ωB97M-V//ωB97X-D3(BJ) predicts that gaseous GaCl2(OMe2) (name: dichloro(dimethyl ether)gallium) (remark: not checked against measurements) has an adiabatic ionization energy of 6.56 eV.